First-principles data

Rh (space group No. 194), under biaxial strain of +2% in the (0001) plane, other dimensions fixed / HSE / calculated E_g: 0.0 eV; vs observed: unstrained Rh (phase not stated): band gap 0 eV (a metal, no gap)